Simulation summary

compound & case & method & remark & principal ²⁵Mg hyperfine value (smallest in size) [MHz] & principal ²⁵Mg hyperfine value (middle in size) [MHz] & principal ²⁵Mg hyperfine value (largest in size) [MHz] \\
\hline
magnesium oxide (MgO) & point defect N_O, charge 0, spin 1/2, about D3d symmetry, nucleus: Mg with 5 O at 2.07 to 2.12 Å and 1 N at 2.14 Å, 2.14 Å from the atom with the most spin, mean of 6 alike & DFT-HSE06 & the isotropic part lacks core polarization & 0.56 & 0.57 & -2.06 \\
baddeleyite-type hafnia & Mg_Hf-N_O associate, charge +2, spin 1/2, on the O site with 3 Hf at a mean 2.08 Å, about C1 symmetry, nucleus: Mg with 4 O at 1.93 to 2.02 Å and 1 N at 2.03 Å, part of the defect, 2.03 Å from the atom with the most spin & DFT-HSE06 & the isotropic part lacks core polarization & -10.6 & -10.7 & -15.4 \\